Simulation summary

HSE06 + SOC predicts that GaAs0.25Sb0.75/Al0.4375Ga0.5625Sb on In0.1875Ga0.8125Sb(001) has a conduction band offset (Al0.4375Ga0.5625Sb relative to GaAs0.25Sb0.75) of 0.681 eV, a valence band offset (GaAs0.25Sb0.75 relative to Al0.4375Ga0.5625Sb) of 0.205 eV, a calculated band gap Eg of GaAs0.25Sb0.75 of 0.146 eV and a calculated band gap Eg of Al0.4375Ga0.5625Sb of 1.03 eV.
r2SCAN+rVV10 gives Pnma GdAlO3(100) on P42/nmc HfO2(001), fit 4 a work of interfacial separation of 1.49 J m⁻², a shortest distance across the interface of 2.18 Å and a potential step due to the interface dipole of -0.959 eV.
r2SCAN+rVV10 gives P-6m2 MoP(0001) on R-3m Bi2Se3(0001) a shortest distance across the interface of 2.48 Å and a potential step due to the interface dipole of -1.71 eV.
r2SCAN+rVV10 predicts that a film of InS(101) on Cu2ZnSiTe4(103) has a work of interfacial separation of 0.495 J m⁻², a shortest distance across the interface of 2.20 Å and a potential step due to the interface dipole of 0.143 eV.
r2SCAN+rVV10 predicts that a film of ZrRu(100) on ZnTe(110) (remark: this method failed a lab check: work of separation) has a work of interfacial separation of 2.14 J m⁻².
r2SCAN with HSE06 band edges gives a Rh3Sn/amorphous HfO2 gate stack (remark: a learned potential made the glass; doubtful) a Schottky barrier to the valence band of 3.41 eV.
r2SCAN+rVV10 predicts that a film of Pt2Ge3(100) on Cr3Si(110) has a work of interfacial separation of 4.60 J m⁻², a shortest distance across the interface of 2.42 Å and a ΔΦ (Pt2Ge3 relative to Cr3Si) of 0.505 eV.
r2SCAN+rVV10 gives a film of KNbO3(100) on Mg2Sn(111), coincidence cell 2 a work of interfacial separation of 0.667 J m⁻², a shortest distance across the interface of 1.91 Å and a potential step due to the interface dipole of -1.29 eV.
r2SCAN+rVV10 predicts that a film of TiAl(101) on BaSe(100) (remark: this method failed a lab check: work of separation) has a work of interfacial separation of 0.868 J m⁻².
r2SCAN+rVV10 predicts that Pnma SrIn2O4(100) on F-43m BP(111)B, fit 2 has a work of interfacial separation of 2.97 J m⁻², a shortest distance across the interface of 1.35 Å and a potential step due to the interface dipole of -1.88 eV.
r²SCAN predicts that V4MoMn (P4/mmm) (partner: MgO(001), face: (1 1 0)) has a work of adhesion to MgO(001) (r2SCAN) of 0.96 J m⁻².
r2SCAN+rVV10 with HSE06 band edges predicts that the Bi2Al4O9(100)/CuAlS2(101) interface, coincidence cell 2 has a valence band offset (Bi2Al4O9 relative to CuAlS2) of -1.49 eV and a conduction band offset (Bi2Al4O9 relative to CuAlS2) of -0.765 eV.
a dielectric-dependent hybrid + SOC gives the β-Al0.75In0.5Ga0.75O3/β-Al1.25In0.25Ga0.5O3 interface on a (−201) β-Ga2O3 substrate (remark: this method failed a lab check: barrier for holes) a valence band offset (β-Al0.75In0.5Ga0.75O3 relative to β-Al1.25In0.25Ga0.5O3) of 0.439 eV.
r2SCAN+rVV10 with HSE06 band edges predicts that Fm-3m TiN(100) on P63/mmc SrIn2P2(0001) (remark: this method failed a lab check: a barrier's change between two metals on one substrate) has a Schottky barrier to the conduction band of 0.804 eV and a Schottky barrier to the valence band of 0.198 eV.
r2SCAN+rVV10 with HSE06 band edges gives BN on PdS2 (remark: this method failed a lab check: barrier for holes) a valence band offset (PdS2 relative to BN) of 0.552 eV.
HSE06 + SOC predicts that the AlxGa1−xP (x = 0.6875)/AlP interface on a (110) GaP substrate has a conduction band offset (AlP relative to Al0.6875Ga0.3125P) of -0.186 eV, a valence band offset (Al0.6875Ga0.3125P relative to AlP) of 0.185 eV, a calculated band gap Eg of Al0.6875Ga0.3125P of 2.19 eV and a calculated band gap Eg of AlP of 2.19 eV.
r2SCAN+rVV10 gives a film of Ru(10-10) on B2O3(01-11) a shortest distance across the interface of 2.11 Å and a potential step due to the interface dipole of 0.477 eV.
r²SCAN gives an amorphous Zr0.6Y0.4O1.8/4H-SiC gate stack (remark: a learned potential made the glass) a mass density of the insulator of 5.14 g/cm^3 and an optical dielectric constant of the insulator of 4.19.
r2SCAN+rVV10 with HSE06 band edges gives the GaSb(110)/HfSiO4(100) interface a valence band offset (GaSb relative to HfSiO4) of 4.61 eV and a conduction band offset (GaSb relative to HfSiO4) of -2.07 eV.
r2SCAN+rVV10 with HSE06 band edges gives Pm-3m ThRh3(110) on R-3m LaSb5O12(10-14) (remark: this method failed a lab check: a barrier's change between two metals on one substrate) a Schottky barrier to the conduction band of 1.69 eV and a Schottky barrier to the valence band of 3.02 eV.
r2SCAN+rVV10 with HSE06 band edges predicts that ZrB12(100) on Ba3GeO(010) (remark: this method failed a lab check: a barrier's change between two metals on one substrate) has a Schottky barrier to the conduction band of 0.658 eV and a Schottky barrier to the valence band of -0.0773 eV.
r2SCAN+rVV10 predicts that the 2D heterostructure ZrS2/ZrSe2 has an E_bind of 13.7 meV/Å², an interlayer separation of 3.34 Å and an interface dipole barrier of 0.0132 eV.
r2SCAN+rVV10 with HSE06 band edges predicts that LaCuO3(01-12) on Ba2OTe(001) (remark: this method failed a lab check: a barrier's change between two metals on one substrate) has a Schottky barrier to the conduction band of 1.74 eV and a Schottky barrier to the valence band of 0.671 eV.
r2SCAN+rVV10 with HSE06 band edges predicts that the 2D heterostructure MoSi2N4/In2Se3-tet has a conduction band offset (MoSi2N4 relative to In2Se3-tet) of 0.393 eV.
r2SCAN with HSE06 band edges gives the interface between IrO2 and GaP(110) (remark: this method failed a lab check: a barrier's change between two contacts on one III–V crystal; this method failed a lab check: a barrier's change between two nitrides or other such compounds on Si or Ge) a Schottky barrier to the conduction band of 0.284 eV and a Schottky barrier to the valence band of 1.95 eV.
r2SCAN with HSE06 band edges gives an AgMo/amorphous ZrO2 gate stack (remark: a learned potential made the glass; doubtful) a Schottky barrier to the valence band of 3.91 eV.
r2SCAN+rVV10 with HSE06 band edges gives the Cu3TaTe4(110)/AlSb(110) interface a valence band offset (Cu3TaTe4 relative to AlSb) of -0.204 eV and a conduction band offset (Cu3TaTe4 relative to AlSb) of -0.125 eV.
r2SCAN+rVV10 with HSE06 band edges gives the Rh2S3(100)/ZnTe(100) interface a valence band offset (Rh2S3 relative to ZnTe) of -0.00552 eV and a conduction band offset (Rh2S3 relative to ZnTe) of -0.894 eV.
r2SCAN+rVV10 with HSE06 band edges predicts that P-6m2 MoP(0001) on Pbcn CaNb2O6(100) (remark: this method failed a lab check: a barrier's change between two metals on one substrate) has a Schottky barrier to the conduction band of 1.07 eV and a Schottky barrier to the valence band of 4.22 eV.
r2SCAN+rVV10 with HSE06 band edges gives SrFI on PdS2 a conduction band offset (SrFI relative to PdS2) of 2.18 eV.
r2SCAN+rVV10 predicts that a film of MgF2(110) on Zn2SnO4(001) [spinel (100)] has a work of interfacial separation of 0.619 J m⁻², a shortest distance across the interface of 2.03 Å and a potential step due to the interface dipole of 1.72 eV.
r2SCAN+rVV10 with HSE06 band edges predicts that HoRh(110) on Ga4GeO8(201) (remark: this method failed a lab check: a barrier's change between two metals on one substrate; 4f levels left out) has a Schottky barrier to the conduction band of 0.151 eV and a Schottky barrier to the valence band of 4.10 eV.